We ran DFT-r2SCAN on TlTiS2 in P63/mmc and found that its net magnetic moment is 0.00 μB/atom. When tetragonal B4Ru4Th in I41/acd is calculated with DFT-r2SCAN, the net magnetic moment is 0.00 μB/atom. When FeRuP8 in P-1 is calculated with DFT-r2SCAN, the net magnetic moment is 0.00 μB/atom. We ran DFT-r2SCAN on Heusler FeRu2Si and found that its net magnetic moment is 1.02 μB/atom. When tetragonal GeSi7W4 in P4/mmm is calculated with DFT-r2SCAN, the net magnetic moment is 0.00 μB/atom. We ran DFT-HSE06 on orthorhombic Be2Cl6Mg in Pna21 and found that its net magnetic moment is 0.00 μB/atom. We ran DFT-PBEsol on orthorhombic Bi2GeO5 in Cmc21 and found that its net magnetic moment is 0.00 μB/atom. When orthorhombic ReO2 (rhenium dioxide) in Pbcn is calculated with DFT (LDA), the net magnetic moment is 0.00 μB/atom.